compound  space group  method  result
hexagonal Y3PdPtAgIn3  P-6, No. 174  r2SCAN meta-GGA  elastic constant C11 150 GPa; elastic constant C12 56.2 GPa; elastic constant C13 77.2 GPa; elastic constant C33 109 GPa; elastic constant C44 53.7 GPa
orthorhombic Au2SnS3  Cmc21, No. 36  r²SCAN+rVV10  elastic constant C44 25.6 GPa; elastic constant C55 7.6 GPa; elastic constant C66 7.5 GPa